Simulation summary

When a substitutional Mg impurity at the Al site (site 2 of 2) in Ga₂AlN₃ (space group Pm) (site fraction 1/8) is calculated with DFT-HSE06 (remark: doubtful: it includes the strain energy of another functional's geometry), the substitution energy is 3.93 eV.